crystal	case	method	remark	transition level above valence band of 4H-SiC (+1/0) [eV]
Si replacing C near the SiO2/4H-SiC interfaces on both polar faces (model 3)	site bound to 4 Si in 4H-SiC, 6.4 Å from interface 1, where its (0001) silicon face meets SiO2	HISS	one site in one model; the same calculation in HSE06 missed its lab check	0.52